* amorphous In-Ga oxide (In:Ga = 1:1), O atom (bonded to 1 In and 2 Ga; 3.16 Å from the defect) at an O vacancy holding one H (charge -1; as H on metal; the missing O was bonded to 3 In and 1 Ga; nearest metals In at 1.6 Å, Ga at 1.7 Å, In at 2.4 Å, In at 2.4 Å and Ga at 3.6 Å): r2SCAN (remark: not checked against measurements; a learned potential made the glass; metals trap two of the electrons, and in HSE06 such forms are almost never as stable as charge +1; without the cell's charged background, about 0.2 eV higher per unit of positive charge; with the core hole its sign may differ) initial-state O 1s core-level shift (CLS) from the mean O binding energy in the defect-free film 0.41 eV, change in the atom's initial-state O 1s binding energy on introducing the defect -0.25 eV
* amorphous InGaZnO<sub>4</sub> (a-InGaZnO<sub>4</sub>), O atom (bonded to 2 In and 2 Ga; 2.78 Å from the defect) at an O vacancy (charge +2; the missing O was bonded to 2 Ga and 1 Zn; nearest metals Zn at 2.1 Å, Ga at 2.4 Å, Zn at 2.9 Å, Ga at 2.9 Å and In at 3.1 Å): r2SCAN (remark: not checked against measurements; a learned potential made the glass; without the cell's charged background, about 0.2 eV higher per unit of positive charge; with the core hole its sign may differ) initial-state O 1s core-level shift (CLS) from the mean O binding energy in the defect-free film 0.05 eV, change in the atom's initial-state O 1s binding energy on introducing the defect 0.14 eV
* amorphous Ga-Zn oxide (Ga:Zn = 1:2), O atom (bonded to 2 Ga and 1 Zn; 3.22 Å from the defect) at an O vacancy holding one H (charge -1; as H on metal; the missing O was bonded to 1 Ga and 3 Zn; nearest metals Ga at 1.7 Å, Zn at 1.9 Å, Zn at 2.1 Å, Zn at 2.3 Å and Ga at 3.5 Å): r2SCAN (remark: not checked against measurements; a learned potential made the glass; metals trap two of the electrons, and in HSE06 such forms are almost never as stable as charge +1; without the cell's charged background, about 0.2 eV higher per unit of positive charge; with the core hole its sign may differ) initial-state O 1s core-level shift (CLS) from the mean O binding energy in the defect-free film -0.20 eV, change in the atom's initial-state O 1s binding energy on introducing the defect -0.12 eV
* non-crystalline In–Ga–Zn oxide with [In]:[Ga]:[Zn] = 2:1:2, O atom (of a hydroxyl; neighbours Zn at 1.95 Å (which has 4 O), Zn at 1.99 Å (4 O), Zn at 2.10 Å (4 O); H at 1.023 and 2.28 Å; 1.02 Å from the defect) at two interstitial H from a split H2 (charge 0; as one H on metal and a hydroxyl; the metals nearest to either H are In at 1.9 Å, Zn at 2.4 Å, Zn at 2.4 Å, Zn at 2.5 Å and Zn at 2.5 Å): r2SCAN (remark: not checked against measurements; a learned potential made the glass; with the core hole its sign may differ) initial-state O 1s core-level shift (CLS) from the mean O binding energy in the defect-free film 0.98 eV, change in the atom's initial-state O 1s binding energy on introducing the defect 1.36 eV
* amorphous InGaO_x (In/Ga = 3/1), O atom (bonded to 4 In; 3.57 Å from the defect) at an O vacancy holding one H (charge +1; as H on metal; the missing O was bonded to 4 In; nearest metals In at 2.2 Å, In at 2.4 Å, In at 2.6 Å, In at 2.7 Å and Ga at 2.9 Å): r2SCAN (remark: not checked against measurements; a learned potential made the glass; without the cell's charged background, about 0.2 eV higher per unit of positive charge; with the core hole its sign may differ) initial-state O 1s core-level shift (CLS) from the mean O binding energy in the defect-free film 0.27 eV, change in the atom's initial-state O 1s binding energy on introducing the defect 0.00 eV
* amorphous InZnO_x (In/Zn = 1/1), O atom (bonded to 4 In; 3.80 Å from the defect) at interstitial H (charge -1; as a hydroxyl; nearest metals In at 2.5 Å, In at 2.5 Å, In at 2.7 Å, Zn at 2.8 Å and In at 2.9 Å): r2SCAN (remark: not checked against measurements; a learned potential made the glass; it may ionize in a larger cell; metals trap two of the electrons, and in HSE06 such forms are almost never as stable as charge +1; without the cell's charged background, about 0.2 eV higher per unit of positive charge; with the core hole its sign may differ) initial-state O 1s core-level shift (CLS) from the mean O binding energy in the defect-free film 0.16 eV, change in the atom's initial-state O 1s binding energy on introducing the defect -0.35 eV
* amorphous In-Ga-Zn oxide (In:Ga:Zn = 2:1:1), O atom (bonded to 2 In, 1 Ga and 1 Zn; 2.57 Å from the defect) at an O vacancy holding one H (charge -1; as H on metal; the missing O was bonded to 1 In, 1 Ga and 1 Zn; nearest metals Ga at 1.5 Å, In at 1.9 Å, Zn at 2.4 Å, Ga at 3.4 Å and Ga at 3.6 Å): r2SCAN (remark: not checked against measurements; a learned potential made the glass; it may ionize in a larger cell; metals trap two of the electrons, and in HSE06 such forms are almost never as stable as charge +1; without the cell's charged background, about 0.2 eV higher per unit of positive charge; with the core hole its sign may differ) initial-state O 1s core-level shift (CLS) from the mean O binding energy in the defect-free film 0.20 eV, change in the atom's initial-state O 1s binding energy on introducing the defect -0.07 eV
* amorphous Ga-Zn oxide (Ga:Zn = 5:1), O atom (bonded to 3 Ga; 3.62 Å from the defect) at an O vacancy holding one H (charge +1; as H on metal; the missing O was bonded to 3 Ga; nearest metals Ga at 1.6 Å, Ga at 1.9 Å, Ga at 3.0 Å, Ga at 3.2 Å and Ga at 3.6 Å): r2SCAN (remark: not checked against measurements; a learned potential made the glass; includes a lasting rearrangement of the glass; without the cell's charged background, about 0.2 eV higher per unit of positive charge; with the core hole its sign may differ) initial-state O 1s core-level shift (CLS) from the mean O binding energy in the defect-free film 0.27 eV, change in the atom's initial-state O 1s binding energy on introducing the defect 0.04 eV